{"compound": "reaction Mo((CH3)3CN)2(N(CH3)2)2* + H* → Mo((CH3)3CN)2(N(CH3)2)* + HN(CH3)2* on Mo(111)", "method": "optB88-vdW//rev-vdW-DF2", "remark": "the same calculation in rev-vdW-DF2 missed its lab check; only an estimate, as no saddle converged", "activation barrier from the separately adsorbed reactants [eV]": 0.08}